r2SCAN+rVV10 predicts that bismuth(III) telluride (Bi2Te3) (#160) (for T = 300 K) has a median mean free path of heat carriers of 50 nm, a median velocity of the phonons responsible for heat conduction of 1.4 km/s and a median lifetime of the phonons responsible for heat conduction of 34 ps.

r2SCAN+rVV10 predicts that BaSb2O4 (#12) (remark: without LO-TO splitting) has a highest optical phonon frequency at Γ of 737 1/cm.

r2SCAN meta-GGA gives K2ZrO3 (Pnma) (at 300 K) an upper cut-off frequency enclosing 50% of the integrated spectral thermal conductivity κ(ω) of 103 1/cm and an upper cut-off frequency enclosing 90% of the integrated spectral thermal conductivity κ(ω) of 476 1/cm.

r2SCAN meta-GGA gives Lu2S3 (R-3c) a √⟨u_c²⟩ of Lu at 298 K of 0.087 angstrom, a r.m.s. amplitude of thermal vibration of Lu transverse to the c-axis at T = 298 K of 0.086 angstrom, a √⟨u_c²⟩ of S at 298 K of 0.096 angstrom and a r.m.s. amplitude of thermal vibration of S transverse to the c-axis at T = 298 K of 0.092 angstrom.

r2SCAN and r2SCAN+rVV10 predicts that WMo2Se2S4 (#156) has a maximum Pockels coefficient r_max of 0.34 pm/V, a maximum n³r of 16.3 pm/V and a maximum electro-optic figure of merit n³r/ε (ε along the field) of 1.39 pm/V.

r2SCAN meta-GGA gives Na3VO4·3H2O (#146) a static relative permittivity of 6.7.

r2SCAN with spin–orbit coupling predicts that holes in Pb3Zr2TiO9 (Cm) has a maximum S²σ/τ at 600 K for abs(S) ≥ 100 μV/K of 20 ×10¹⁰ W/(m K² s).

HSE06 with spin–orbit coupling predicts that electrons in CaLu2O4 (#63) has a Seebeck coefficient at 600 K and a carrier concentration of 1e+18 cm⁻³ of -550 μV K⁻¹, a Seebeck coefficient at 600 K and a carrier concentration of 1e+19 cm⁻³ of -353 μV K⁻¹, a Seebeck coefficient at 600 K and a carrier concentration of 1e+20 cm⁻³ of -168 μV K⁻¹ and a Seebeck coefficient at 600 K and a carrier concentration of 1e+21 cm⁻³ of -47 μV K⁻¹.

r2SCAN meta-GGA gives MgHgS2 (#122) a NLO coefficient d_powder of 17.4 pm/V, a maximum SHG coefficient d for parallel pump and harmonic polarizations of 23.8 pm/V and a Miller's ratio of 0.191 pm/V.

r2SCAN meta-GGA predicts that ZnScAlO4 (#74) (for T = 600 K) has an upper cut-off frequency enclosing 50% of the integrated spectral thermal conductivity κ(ω) of 81 1/cm and an upper cut-off frequency enclosing 90% of the integrated spectral thermal conductivity κ(ω) of 248 1/cm.

r2SCAN with spin–orbit coupling predicts that holes in lithium ethanethiolate (C2H5LiS) (#14) has a maximum S²σ/τ at 300 K of 16 ×10¹⁰ W/(m K² s), a maximum S²σ/τ at 600 K of 15 ×10¹⁰ W/(m K² s) and a maximum S²σ/τ at 900 K of 13 ×10¹⁰ W/(m K² s).

r2SCAN meta-GGA gives wurtzite-stannite Cu2MnSiS4 an average second-order on-site IFC of Cu atoms of 65 N/m, an average second-order on-site IFC of Mn atoms of 103 N/m, an average second-order on-site IFC of Si atoms of 281 N/m and an average second-order on-site IFC of S atoms of 170 N/m.

r2SCAN meta-GGA gives Sr2Ag(PO4)2 (#12) (for T = 600 K) a κ_L along a in a single 100 nm grain of 1.2 W/m-K, a κ_L along b in a single 100 nm grain of 1.3 W/m-K and a grain-interior phonon thermal conductivity parallel to c at 100 nm grain size of 0.99 W/m-K.

r2SCAN meta-GGA predicts that Sr4ZrN4 (#2) has a per-axis rms displacement of Sr atoms from equilibrium at 298 K of 0.094 angstrom, a per-axis rms displacement of Zr atoms from equilibrium at 298 K of 0.070 angstrom and a per-axis rms displacement of N atoms from equilibrium at 298 K of 0.101 angstrom.

HSE06 with spin–orbit coupling predicts that holes in protactinium pentachloride (PaCl5) (#15) has a Seebeck coefficient at 600 K and a carrier concentration of 1e+18 cm⁻³ of 711 μV K⁻¹, a Seebeck coefficient at 600 K and a carrier concentration of 1e+19 cm⁻³ of 513 μV K⁻¹, a Seebeck coefficient at 600 K and a carrier concentration of 1e+20 cm⁻³ of 317 μV K⁻¹ and a Seebeck coefficient at 600 K and a carrier concentration of 1e+21 cm⁻³ of 139 μV K⁻¹.

r2SCAN meta-GGA gives PdNb2O6 (#15) (for T = 600 K) a phonon frequency below which 50% of the heat is carried for a grain size of 100 nm of 78 1/cm and a phonon frequency below which 90% of the heat is carried for a grain size of 100 nm of 335 1/cm.

r2SCAN and r2SCAN+rVV10 gives cubic caesium calcium bromide an electronic contribution to the dielectric constant of 2.91, an ionic part of the relative permittivity of 6.31, a refractive index n of 1.71, a birefringence δ of 0.000, a below-bandgap Fresnel reflectance of 0.068 and an electronic part of the polarisability (α_el) of 16.8 Å³ per formula unit.

r2SCAN with spin–orbit coupling gives holes in K4BaU3O12 (Im-3m) a maximum S²σ/τ at 300 K of 9.7 ×10¹⁰ W/(m K² s), a maximum S²σ/τ at 600 K of 23 ×10¹⁰ W/(m K² s) and a maximum S²σ/τ at 900 K of 30 ×10¹⁰ W/(m K² s).

r2SCAN+U predicts that KLiMnO2 (#12) has an average phonon frequency of the K atoms of 129 1/cm, an average phonon frequency of the Li atoms of 459 1/cm, an average phonon frequency of the Mn atoms of 203 1/cm and an average phonon frequency of the O atoms of 351 1/cm.

r2SCAN meta-GGA predicts that ErNi4As2 (#136) has a maximum phonon energy of 36 meV.

r2SCAN meta-GGA gives GaCrS3 (#15) (for T = 300 K) a phonon frequency below which 50% of the heat is carried for a grain size of 100 nm of 62 1/cm and a phonon frequency below which 90% of the heat is carried for a grain size of 100 nm of 170 1/cm.

r2SCAN meta-GGA predicts that LuCu2Si2 (#139) has an average second-order on-site IFC of Lu atoms of 111 N/m, an average second-order on-site IFC of Cu atoms of 113 N/m and an average second-order on-site IFC of Si atoms of 192 N/m.

r2SCAN meta-GGA predicts that Na2Ge3P3 (#12) (for T = 300 K) has a median v_g (heat carriers, highest-κ direction) of 2.0 km/s and a median phonon scattering time for heat-carrying modes in the direction of best heat conduction of 4.9 ps.

r2SCAN and r2SCAN+rVV10 predicts that bulk Janus 2H-molybdenum sulfide selenide has an electronic contribution to the dielectric constant of 12.4, an ionic part of the relative permittivity of 0.24, a refractive index n of 3.53, a birefringence δ of 1.414, a below-bandgap Fresnel reflectance of 0.312 and an electronic part of the polarisability (α_el) of 10.9 Å³ per formula unit.

r2SCAN+U and HSE06 gives CuCo2(PO4)2 (#2) a wavenumber ν̃ of the most intense IR line of 963 1/cm, an integrated molar absorption coefficient of the strongest IR band of 1890 km/mol, an IR intensity summed over all modes of 8398 km/mol and a highest infrared-active longitudinal optical mode frequency of 1169 1/cm.

r2SCAN meta-GGA gives magnesium tantalate (MgTa2O6) (#136) a Raman shift Δν̃ of the most intense peak of 699 1/cm, a strongest Raman peak area as % of total spectral area of 32, a Raman efficiency of the strongest peak of 190 ×10⁻⁹ per cm per sr, a total Raman scattering efficiency of 570 ×10⁻⁹ per cm per sr and an average high-frequency dielectric constant ε_∞ of 4.68.

r2SCAN meta-GGA gives CdZnSeS (#156) (for T = 300 K) an upper cut-off frequency enclosing 50% of the integrated spectral thermal conductivity κ(ω) of 28 1/cm and an upper cut-off frequency enclosing 90% of the integrated spectral thermal conductivity κ(ω) of 83 1/cm.

r2SCAN with spin–orbit coupling gives Ag3Rh(PO4)2 (C2/m) an intrinsic thermopower at 900 K with a scattering rate proportional to the density of states of -811 μV K⁻¹.

r2SCAN meta-GGA predicts that zircon-type thulium vanadate (for T = 300 K) has a phonon frequency below which 50% of the heat is carried for a grain size of 100 nm of 80 1/cm and a phonon frequency below which 90% of the heat is carried for a grain size of 100 nm of 309 1/cm.

r2SCAN meta-GGA predicts that sodium cadmium phosphate (NaCdPO4) (#62) (for T = 600 K) has a median mean free path of heat carriers of 8.2 nm, a median velocity of the phonons responsible for heat conduction of 2.5 km/s and a median lifetime of the phonons responsible for heat conduction of 3.0 ps.

r2SCAN meta-GGA predicts that YCuW2O8 (#13) has a distance to the convex hull of 16 meV atom⁻¹, a cohesive energy of 6.35 eV atom⁻¹, a crystal density of 7.35 g/cm^3 and a spin-orbit-corrected formation energy per atom of -2.454 eV atom⁻¹.

r2SCAN+U+rVV10 predicts that Mn5O9F (#1) (for T = 600 K) has a κ_L along a in a single 100 nm grain of 3.0 W/m-K, a κ_L along b in a single 100 nm grain of 17 W/m-K and a grain-interior phonon thermal conductivity parallel to c at 100 nm grain size of 16 W/m-K.